With r²SCAN, we obtain for Hf<sub>2</sub>Zn(103) (I4/mmm, tetragonal) (Hf<sub>2</sub>Zn-terminated, with Hf<sub>2</sub>Zn beneath) a direction-averaged surface stress (tensile positive) of 2.0 N/m. With r²SCAN, we obtain for TmPtAl(001) (Pnma, orthorhombic) (Tm-terminated, with Pt beneath) a direction-averaged surface stress (tensile positive) of 1.8 N/m. With r²SCAN, we obtain for the (023) surface of Pd5Ge (C2/m) (ending in PdGe over 8 Pd) a direction-averaged surface stress (tensile positive) of 2.1 N/m. With r²SCAN, we obtain for SrY<sub>2</sub>RhO<sub>6</sub>(010) (P2<sub>1</sub>/c, monoclinic) (O-terminated, with O, O and Y beneath) a direction-averaged surface stress (tensile positive) of 1.9 N/m. Calculations on Zn<sub>4</sub>O<sub>3</sub>S(102) (I-42m, tetragonal) (Zn-terminated, with Zn<sub>2</sub>O<sub>3</sub>S beneath) with r²SCAN yield a direction-averaged surface stress (tensile positive) of -0.3 N/m. With r²SCAN, we obtain for BaIr<sub>2</sub>O<sub>6</sub>(10-10) (P-31m, trigonal) (terminated by a half-occupied layer of Ir, with a half-occupied layer of O, a half-occupied layer of O, a half-occupied layer of Ir and BaO<sub>2</sub> beneath) a direction-averaged surface stress (tensile positive) of -0.2 N/m. Calculations on cubic double perovskite Sr<sub>2</sub>CrReO<sub>6</sub>(110) (terminated by a half-occupied layer of O, with Sr<sub>2</sub>CrReO<sub>2</sub> beneath) with r²SCAN yield a direction-averaged surface stress (tensile positive) of -0.6 N/m. With r²SCAN, we obtain for WRu<sub>3</sub>(010) (Pmmn, orthorhombic) (terminated by a half-occupied layer of Ru, with WRu beneath) a direction-averaged surface stress (tensile positive) of 2.1 N/m. With r²SCAN, we obtain for the (001) surface of PrNi2In (Pmma) (ending in In over Pr) a direction-averaged surface stress (tensile positive) of 0.7 N/m. Calculations on Ba<sub>3</sub>Cu<sub>2</sub>As<sub>4</sub>(100) (C2/m, monoclinic) (terminated by a half-occupied layer of Ba, with As beneath) with r2SCAN+rVV10 yield a direction-averaged surface stress (tensile positive) of 0.7 N/m. With r²SCAN, we obtain for the (103) surface of CaNi5Si2 (Immm) (ending in Si over 2 Ni) a direction-averaged surface stress (tensile positive) of 1.5 N/m. Calculations on the (100) surface of CuP2 (P21/c) (ending in Cu over P) with r²SCAN yield a direction-averaged surface stress (tensile positive) of -0.8 N/m. Calculations on NiPt<sub>3</sub>B<sub>2</sub>(010) (C2/m, monoclinic) (NiPt<sub>3</sub>B<sub>2</sub>-terminated, with NiPt<sub>3</sub>B<sub>2</sub> beneath) with r²SCAN yield a direction-averaged surface stress (tensile positive) of 2.2 N/m. Calculations on La<sub>3</sub>CBi(001) (Pnma, orthorhombic) (La-terminated, with Bi beneath) with r2SCAN+rVV10 yield a direction-averaged surface stress (tensile positive) of 0.3 N/m. With r²SCAN, we obtain for BaHgSn(11-24) (P6<sub>3</sub>/mmc, hexagonal) (BaHgSn-terminated, with BaHgSn beneath) a direction-averaged surface stress (tensile positive) of 0.4 N/m. Calculations on rock-salt SnS(100) (Fm-3m, cubic) (SnS-terminated, with SnS beneath) with r²SCAN yield a direction-averaged surface stress (tensile positive) of 0.4 N/m. With r²SCAN, we obtain for La<sub>2</sub>MgCu<sub>2</sub>(100) (P4/mbm, tetragonal) (terminated by a half-occupied layer of Mg, with Cu beneath) a direction-averaged surface stress (tensile positive) of 0.4 N/m. With r²SCAN, we obtain for the (110) surface of ScTiFe4 (F-43m) (ending in half a plane of Fe over ScTiFe2) a direction-averaged surface stress (tensile positive) of 1.2 N/m. Calculations on hP16-WB<sub>3</sub>(10-10) (WB<sub>4</sub>-terminated, with W<sub>2</sub>B<sub>4</sub> beneath) with r²SCAN yield a direction-averaged surface stress (tensile positive) of 1.8 N/m. With r²SCAN, we obtain for the (103) surface of TlCu2S2 (I4/mmm) (ending in Cu over S) a direction-averaged surface stress (tensile positive) of 0.0 N/m. Calculations on the (110) surface of B20 FeGe (P213) (ending in Ge over Ge and Fe) with r²SCAN yield a direction-averaged surface stress (tensile positive) of 2.4 N/m. With r²SCAN, we obtain for BaNi<sub>2</sub>Ge<sub>2</sub>(100) (Pnma, orthorhombic) (terminated by 2 Ge, with BaNi<sub>2</sub> beneath) a direction-averaged surface stress (tensile positive) of 1.0 N/m. With r2SCAN+rVV10, we obtain for chalcopyrite AgGaSe<sub>2</sub>(110) (Se-terminated, with AgGa beneath) a direction-averaged surface stress (tensile positive) of 0.8 N/m. With r²SCAN, we obtain for Ca<sub>3</sub>Al<sub>2</sub>Si<sub>2</sub>(001) (Immm, orthorhombic) (Ca-terminated, with Si beneath) a direction-averaged surface stress (tensile positive) of 1.0 N/m.